Simulation summary

r2SCAN+rVV10 predicts that the iron(110)–berlinite-structured gallium phosphate (01−12) interface has a separation between the metal and substrate slabs of 1.20 angstrom.
r2SCAN+rVV10 predicts that the nickel monoaluminide (110)–silicon nitride (10−10) (β-silicon nitride type) interface has a separation between the metal and substrate slabs of 1.96 angstrom.
r2SCAN+rVV10 predicts that the rhenium(0001)–wolframite-structured magnesium tungstate (−111) interface has a separation between the metal and substrate slabs of 1.19 angstrom.
r2SCAN+rVV10 predicts that the aluminum(001)–VSi-terminated A15-structured trivanadium silicide (001) interface has a separation between the metal and substrate slabs of 1.95 angstrom.
r2SCAN+rVV10 predicts that the aluminum(001)–rock salt-structured lithium fluoride (001) interface has a separation between the metal and substrate slabs of 2.46 angstrom.
r2SCAN+rVV10 gives the nickel(001)–rutile-structured ruthenium dioxide (110) interface a separation between the metal and substrate slabs of 1.24 angstrom.
r2SCAN+rVV10 predicts that the gold(001)–titanium dioxide (101) (anatase type) interface has a separation between the metal and substrate slabs of 2.38 angstrom.
r2SCAN+rVV10 predicts that the Pt3Sn(111)–rhenium trioxide-structured rhenium trioxide (110) interface has a separation between the metal and substrate slabs of 1.97 angstrom.
r2SCAN+rVV10 gives Pt3Sn(111) on TiO2(101) (anatase structure) a separation between the metal and substrate slabs of 2.04 angstrom.
r2SCAN+rVV10 predicts that the silver(001)–carbon(111) (diamond type) interface has a separation between the metal and substrate slabs of 2.41 angstrom.
r2SCAN+rVV10 gives the iron(110)–bismite-structured bismuth oxide (010) interface a separation between the metal and substrate slabs of 1.29 angstrom.
r2SCAN+rVV10 predicts that Sc(0001) on LaPO4(010) (monazite structure) has a separation between the metal and substrate slabs of 1.54 angstrom.
r2SCAN+rVV10 predicts that TiN(001) on Ti-ended CaTiO3(010) (orthorhombic perovskite structure) has a separation between the metal and substrate slabs of 1.86 angstrom.
r2SCAN+rVV10 predicts that the nickel(111)–Sr-terminated cubic perovskite-structured strontium molybdate(IV) (001) interface has a separation between the metal and substrate slabs of 2.88 angstrom.
r2SCAN+rVV10 predicts that the iridium(111)–B-type pentoxide-structured niobium pentoxide (100) interface has a separation between the metal and substrate slabs of 2.03 angstrom.
r2SCAN+rVV10 predicts that the nickel(001)–wurtzite-structured beryllium oxide (10−10) interface has a separation between the metal and substrate slabs of 2.05 angstrom.
r2SCAN+rVV10 predicts that the lithium(110)–spinel-structured magnesium aluminate (001) interface has a separation between the metal and substrate slabs of 1.88 angstrom.
r2SCAN+rVV10 gives the AgMg(110)–β-NaFeO2-structured magnesium silicon nitride (100) interface a separation between the metal and substrate slabs of 2.11 angstrom.
r2SCAN+rVV10 predicts that the palladium(001)–rock salt-structured zirconium nitride (110) interface has a separation between the metal and substrate slabs of 1.98 angstrom.
r2SCAN+rVV10 gives the indium(101)–rock salt-structured sodium fluoride (001) interface a separation between the metal and substrate slabs of 2.95 angstrom.
r2SCAN+rVV10 gives the niobium(110)–Mo-terminated CuAl2-structured dimolybdenum boride (001) interface a separation between the metal and substrate slabs of 2.28 angstrom.
r2SCAN+rVV10 gives the bismuth(0001)–titanium dioxide (110) (rutile type) interface a separation between the metal and substrate slabs of 2.34 angstrom.
r2SCAN+rVV10 gives the gold(111)–rhombohedral perovskite-structured lanthanum aluminate (11−20) interface a separation between the metal and substrate slabs of 2.24 angstrom.
r2SCAN+rVV10 gives the aluminum(111)–rutile-structured iridium oxide (101) interface a separation between the metal and substrate slabs of 0.91 angstrom.